Simulation summary

formula & space group & case & functional & non-dissociative CH₄ adsorption energy with the r2SCAN functional [eV] \\
\hline
CuGa3As2Te2 & P-4m2 & (114) surface & r²SCAN & -0.09 \\
MgIrIn₄(100) & I4/mcm, No. 140 & - & r²SCAN & -0.10 \\